tetragonal AgAl3Ti4 in I4/mmm | LDA (VWN) (remark: doubtful: it includes the strain energy of another functional's geometry) | enthalpy of mixing ΔH_mix from the P4/mmm end members TiAl and TiAg -19.23 meV atom⁻¹